First-principles data

Sn9PbO20 [Cmmm, no. 65] by r²SCAN+rVV10 -> shear modulus 92 GPa, Young's modulus 241 GPa
As17H17S23 [P1, no. 1] by HSE -> calculated band gap 2.8 eV
Cd4Ca4Sr3Sb4Te5 [R-3m, no. 166] by r²SCAN+rVV10 -> volume 32 Å³ per atom
Ru8Al3Ge4Si3 [P4/nmm], (001) surface by r²SCAN -> adsorption energy of CO by r2SCAN -0.44 eV
La6SiTe5 [P-3m1] by r²SCAN+D4 -> shear modulus 28 GPa, Young's modulus 73 GPa
VSbO5 [C2/c] by r²SCAN+rVV10 -> net moment 0.0 μB per atom
Na2Y14IrO14I19 [P-1] by r²SCAN -> net moment 0.0 μB per atom
CuSr2SiI [P63/mmc, no. 194] by r²SCAN+rVV10 -> mean surface energy of the equilibrium shape 0.69 J/m², share of the equilibrium shape on its main form of face 29 %, flatness of the equilibrium shape 1.45, elongation of the equilibrium shape 1, sphericity of the equilibrium shape 0.93, formation energy of a 5 nm particle -0.808 eV per atom
(01-12) Bi3SrBa6RbTe3 surface [R3, no. 146] by r²SCAN+rVV10 -> surface energy 0.5 J/m²
(102) AlCuSi2As4 surface [I-4, no. 82] by r²SCAN (remark: may be polar) -> surface energy 0.8 J/m²
Ga2Pt5Hf [I4/mmm, no. 139] by r²SCAN -> shear modulus 72 GPa, Young's modulus 194 GPa
TcTe7S4O27F [P1, no. 1] by r²SCAN+rVV10 (remark: the magnetic order is undecided) -> largest atomic moment 2.25 μB, magnetisation 0.08 T, lead of parallel spins over the best other order 0.0 meV per magnetic atom
W7TiCa23PoO48 [P-1, no. 2] by r²SCANh -> energy of formation -3.0 eV per atom
FeCu5Y2Ba4O14 [Cmmm, no. 65] by r²SCAN -> energy of formation -2.1 eV per atom
SnCaF6 [P-31c, no. 163] by HSE -> calculated least direct gap 7.81 eV
SiBrCl [Cmcm], (310) surface by r²SCAN+rVV10 -> surface energy 0.1 J/m²